Simulation summary

[transition-state theory on r²SCAN+rVV10 (no better than guessing on published processes)] bare Ru(0001) versus methylated amorphous SiO2 (a model of SiOCH), with 2.8 Si-CH3 and 1.4 OH per nm², initial uptake of (2,4-dimethylpentadienyl)(ethylcyclopentadienyl)ruthenium after the inhibitor trimethoxy(propyl)silane (100 Pa; a layer with a one-molecule gap in each cell wherever it stays), precursor at 10 Pa (remark: this method missed its lab check on sticking probabilities; first steps on ideal surfaces, not a film's selectivity; one patch of a glass that a learned potential made; the limits are for a further step that takes 1 s or no time; the slab may have a lower form; this approach missed its lab check on selectivity; uptake on SiOCH may be too low): lower limit of the common logarithm of the Ru(0001)-to-SiOCH uptake-rate ratio at 150 °C = 11.2, upper estimate of log10 of the uptake rate on Ru(0001) relative to SiOCH at 150 °C = 12.7